DFT results

compound, space group, theory, result, measured
KNaV₂O₆, No. 15, r2SCAN, "hole effective mass along the a axis 7.7 m₀; m*h,b 31 m₀", -
SrSi7N10, Pc, r2SCAN, "hole effective mass at 7° from the normal to the bc plane 1.6 m₀; m*h,b 2.3 m₀; m* of holes at 7° from the c-axis 11 m₀", -
CeZr2N4, R-3m, r2SCAN, in-plane (ab) hole effective mass 0.73 m₀; c-axis hole effective mass 0.84 m₀, -
RbYNiCl6, P312, r2SCAN+U+rVV10, in-plane (ab) hole effective mass 7.3 m₀; c-axis hole effective mass 20 m₀, -
CsNa2SbO4, I-42m, r2SCAN, in-plane (ab) hole effective mass 1.7 m₀; c-axis hole effective mass 4.8 m₀, -
Ca₂Mg₂PuN₄, No. 12, r2SCAN, "m*h,b 0.76 m₀; hole mass 19° off [101] 10 m₀; hole mass 3° off [101̄] 16 m₀", -
C4H6N8O4, Fdd2, r2SCAN+rVV10, c-axis hole effective mass 1.6 m₀, -
Rb₃PbNi₂F₉, No. 164, r2SCAN+U, in-plane (ab) hole effective mass 1.8 m₀; c-axis hole effective mass 5.8 m₀, -
AuGaI₄, No. 82, r2SCAN+rVV10, in-plane (ab) hole effective mass 1.3 m₀; c-axis hole effective mass 1.3 m₀, -
CsPbAs, No. 160, r2SCAN+rVV10, in-plane (ab) hole effective mass 0.51 m₀; c-axis hole effective mass 0.33 m₀, -
MnGaTaO₆, No. 102, r2SCAN+U, in-plane (ab) hole effective mass 1.6 m₀; c-axis hole effective mass 2.0 m₀, -
Ba₂LaRuO₆, No. 148, r2SCAN, in-plane (ab) hole effective mass 3.4 m₀; c-axis hole effective mass 3.0 m₀, -
NaDySiO₄, No. 62, r2SCAN, "m*h,b 1.5 m₀; c-axis hole effective mass 3.8 m₀", -
potassium tetrafluorochlorate, No. 140, r2SCAN, c-axis hole effective mass 34 m₀, -
BaNd2Sc2O7, P42/mnm, r2SCAN, in-plane (ab) hole effective mass 6.4 m₀; c-axis hole effective mass 4.3 m₀, -
CeNpN₂Te, No. 107, r2SCAN, in-plane (ab) hole effective mass 3.7 m₀; c-axis hole effective mass 3.3 m₀, -
C10H10Cd2N4O10, P21/c, r2SCAN+rVV10, "m*h,b 21 m₀; hole mass 7° off [101̄] 47 m₀", -
NaCuSnS₃, No. 11, r2SCAN, "m*h,b 0.41 m₀", -
Sm₅Ir₂O₁₂, No. 12, r2SCAN, "m*h,b 2.8 m₀; m* of holes at 14° from the c-axis 6.5 m₀; hole effective mass at 14° from the normal to the bc plane 9.8 m₀", -
CdS, Pmmn, r2SCAN+rVV10, "hole effective mass along the a axis 0.34 m₀; c-axis hole effective mass 1.4 m₀; m*h,b 3.5 m₀", "CdS (P63mc): hole mass 0.7 m_e (in the basal plane); CdS (wurtzite, P63mc): hole mass 0.81 m_e (along c, B valence band)"
Ca2HfZrN4, P2/m, r2SCAN, "hole effective mass along the a axis 0.42 m₀; m*h,b 0.42 m₀; out-of-plane hole effective mass (⊥ ab) 0.98 m₀", -
lithium tetrachloroaurate, No. 15, r2SCAN, "out-of-plane hole effective mass (⊥ ab) 4.6 m₀; m*h,b 7.2 m₀; hole effective mass along the a axis 14 m₀", -
K5Eu2Si4O13F, P21/m, r2SCAN, "m*h,b 19 m₀; hole effective mass along the a axis 32 m₀", -
K3AgMo2O8, P-3m1, r2SCAN, in-plane (ab) hole effective mass 16 m₀, -
rubidium thiocyanate, No. 62, r2SCAN+rVV10, "m*h,b 2.1 m₀; c-axis hole effective mass 5.5 m₀", -
KMnCrCl₅, No. 15, r2SCAN+U+rVV10, "hole mass 5° off the a-axis 8.0 m₀; m* of holes at 5° from the normal to (001) 24 m₀; m*h,b 32 m₀", -
YAuTe₂, No. 8, r2SCAN+rVV10, "m*h,b 0.17 m₀; hole mass 5° off [101̄] 0.76 m₀; m* of holes at 25° from the normal to (001) 1.3 m₀", -
GdBi2O4Br, P4/mmm, r2SCAN, in-plane (ab) hole effective mass 1.1 m₀; c-axis hole effective mass 1.0 m₀, -
C₁₉H₁₈OS, No. 2, r2SCAN+rVV10, effective mass of holes in the [110] direction 1.7 m₀; hole mass 33° off the a-axis 7.5 m₀; m* of holes at 18° from the normal to (001) 21 m₀, -
Cs₂CuVSe₄, No. 70, r2SCAN+rVV10, "hole effective mass along the a axis 0.77 m₀; m*h,b 4.2 m₀; c-axis hole effective mass 29 m₀", -
RaLa₂Br₈, No. 12, r2SCAN+rVV10, "hole mass 19° off [101̄] 1.1 m₀; hole mass 8° off [101] 5.8 m₀; m*h,b 6.8 m₀", -
Cs₅Nb₂S₄Br₉, No. 71, r2SCAN+rVV10, hole effective mass along the a axis 1.1 m₀, -